Formula & System & Method & Remark & Result \\
\hline
beta-Si3N4 (0001) (clean surface) & Al atom (bonded to 3 N of the surface) of reacted AlEt3 (split into Al (on N) and 3 × C2H5 (on Si)), adsorption density 0.67 nm⁻² & HSE06 ΔSCF on r2SCAN+rVV10 geometries & its lab check passed, but had no case like this; the surface is metastable, as it has a lower form; its calibration, in a metal, may not carry over; other products may be lower & core-level Al 2p3/2 binding energy (from the vacuum level of the adsorbate-free surface, calibrated to one measured line) 80.26 eV \\
pristine aluminum (111) substrate & surface Al atom (bonded to 6 Al, and to Cl of the adsorbate; 0.3 Å above the adsorbate-free surface's top heavy atom) beside the adsorbed product of the step WCl5 → WCl4* + Cl*, adsorption density 0.91 nm⁻² & PBEsol ΔSCF on r2SCAN+rVV10 geometries & its lab check passed, but had no case like this; the product may have lower forms & core-level Al 2p3/2 binding energy (from the Fermi level, calibrated to one measured line) 73.02 eV; core-level Al 2p3/2 binding-energy shift (relative to the substrate's own line) 0.38 eV \\
AlN (0001) face with adsorbed fluorine (F/top-layer Al atomic ratio = 0.75) & surface Al atom (bonded to 3 N; 2.0 Å below the adsorbate-free surface's top heavy atom) beside reacted ZnEt2 (split into C2H5Zn (on F) and C2H5 (on Al)), adsorption density 1.00 nm⁻² & PBEsol ΔSCF on r2SCAN+rVV10 geometries & its lab check passed, but had no case like this; the slab has an unscreened polarization field; the slab's own field lowers the top's lines by roughly 0.55 eV against the substrate's; its calibration, in a metal, may not carry over; other products may be lower; less sure, as electrons probably drifted into a level that the hole pulls down & core-level Al 2p3/2 binding energy (from the vacuum level of the adsorbate-free surface, calibrated to one measured line) 80.67 eV \\
bromine-passivated Si(100)-2×1 surface with a single Br on every dimer atom & Al atom (in C2H6Al; bonded to 2 C, and to Br of the surface) of reacted AlMe3 (split into C2H6AlBr (with Br from the slab, with no bond to the surface) and CH3 (on Si)), adsorption density 0.85 nm⁻² & r2SCAN ΔSCF on r2SCAN+rVV10 geometries & its lab check passed, but had no case like this; its calibration, in a metal, may not carry over; other products may be lower & core-level Al 2p3/2 binding energy (from the vacuum level of the adsorbate-free surface, calibrated to one measured line) 79.18 eV \\
amorphous Al2O3 with a surface OH density of 7.2 nm⁻² & surface Al atom (bonded to 4 O; 3.0 Å below the adsorbate-free surface's top heavy atom) beside reacted ZrCp(NMe2)3 (turned into C11H24N3Zr (with H from the slab, on O)), adsorption density 0.45 nm⁻² & PBEsol ΔSCF on r2SCAN+rVV10 geometries & its lab check passed, but had no case like this; one small patch, and a learned potential made the glass; the surface is metastable, as it has a lower form; its calibration, in a metal, may not carry over; other products may be lower & core-level Al 2p3/2 binding energy (from the vacuum level of the adsorbate-free surface, calibrated to one measured line) 79.16 eV \\